Calculated properties

compound & symmetry & functional & shear modulus [GPa] & Young modulus [GPa] \\
\hline
Sc6In2N & Fm-3m & r²SCAN & 43 & 110 \\
La2 Ni1 O6 Ti1 & P2₁/m & r²SCAN+U & 82 & 210 \\
In1 S3 Sc1 & I4₁/amd & r²SCAN & 24 & 64 \\
Au1 Ni1 Sn2 & P3̄m1 & r²SCAN & 40 & 108 \\